Simulation summary

[HSE06-D3(BJ)//r²SCAN+rVV10] hydroxylated (101) surface of α-cristobalite SiO2, 4.9 OH nm⁻², all single silanols, reaction O-Hf(OEt)3* → O-Hf(OH)(OEt)2* + CH2=CH2 (alkene elimination; following O-H* + Hf(OEt)4 → O-Hf(OEt)3* + EtOH; the grafted Hf is bonded to one O and one OH of the surface), slab model with a 1.63 nm² lateral cell (remark: not checked against measurements): Ea (relative to an intermediate) = 2.37 eV, reverse barrier from the adsorbed products = 1.29 eV
[RPBE//r²SCAN+rVV10] Si(110) with a monolayer of H (one on each outermost Si atom), etch step (*Si)(*SiH)2SiF + HF(g) + NH3(g) → (*Si)(*SiH)SiF2 + *SiH2 + NH3(g) (HF breaking the Si-Si chain bond, with NH3 as the proton's relay), simulation box with 1.25 nm² in-plane area (remark: r2SCAN+rVV10 missed its lab check on barriers): activation energy from the adsorbed state = 1.81 eV, ΔE‡ measured from the separated reactants = 1.29 eV, reverse barrier from the adsorbed products = 0.90 eV